{"compound": "amorphous SiO2 with 4.1 OH per nm², carrying the product of O-H* + MoCp2H2 → O-MoH(C5H5)2* + H2", "system": "H2 adsorbed, 1.45 nm² slab cell, gas phase at 10 Pa", "method": "transition-state theory on ωB97M-V//r2SCAN+rVV10", "remark": "not checked against measurements; one patch of a glass that a learned potential made; the precursor's own reaction is doubtful; the slab has a lower form", "log10 of the equilibrium fractional coverage by the intact molecule, ignoring reactions (250 °C)": -7.4}